DFT results

Within r²SCAN, NdNiC<sub>2</sub> (Amm2) is found to have a resistivity ρ at 300 K of 65 μΩ·cm.
Within PBEsol+SOC, Th (Fm-3m) is found to have a resistivity ρ at 300 K of 11 μΩ·cm. When it is measured, the resistivity is 15.2 μΩ cm (295 K, residual resistivity subtracted).
Mn3Ga2Al2 (C2/m) was studied in GGA-PBEsol, where its resistivity ρ at 300 K equals 57 μΩ·cm.
Within r²SCAN, LaRuSi (P4/nmm) is found to have a resistivity ρ at 300 K of 54 μΩ·cm.
CoIn<sub>3</sub> (P4<sub>2</sub>/mnm) was studied in r²SCAN, where its resistivity ρ at 300 K equals 44 μΩ·cm.
Within PBEsol+SOC, 1T-nickel ditelluride (P-3m1) is found to have a resistivity ρ at 300 K of 19 μΩ·cm.
Within r²SCAN, Mg3RhAu2In3 (P-62m) is found to have a resistivity ρ at 300 K of 14 μΩ·cm.
Within PBEsol+SOC, Ba<sub>2</sub>PtIrN<sub>2</sub> (Pmmm) is found to have a resistivity ρ at 300 K of 6 μΩ·cm.
TiW<sub>7</sub> (P4/mmm) was studied in r²SCAN, where its resistivity ρ at 300 K equals 5 μΩ·cm.
Within r²SCAN, Ti<sub>2</sub>Nb<sub>2</sub>C<sub>3</sub> (C2/m) is found to have a resistivity ρ at 300 K of 28 μΩ·cm.
La<sub>12</sub>Ni<sub>6</sub>Zn (Im-3) was studied in r²SCAN, where its resistivity ρ at 300 K equals 280 μΩ·cm.
Y<sub>5</sub>SbP<sub>4</sub> (R-3m) was studied in PBEsol+SOC, where its resistivity ρ at 300 K equals 33 μΩ·cm.
ZrW<sub>2</sub> (Fd-3m) was studied in PBEsol+SOC, where its resistivity ρ at 300 K equals 12 μΩ·cm.
Y2Al3Si2 (C2/m) was studied in r²SCAN, where its resistivity ρ at 300 K equals 15 μΩ·cm.
Within r²SCAN, Ti2NbSi2 (P4/mbm) is found to have a resistivity ρ at 300 K of 19 μΩ·cm.
LaRh2Sn2 (P4/nmm) was studied in r²SCAN, where its resistivity ρ at 300 K equals 42 μΩ·cm.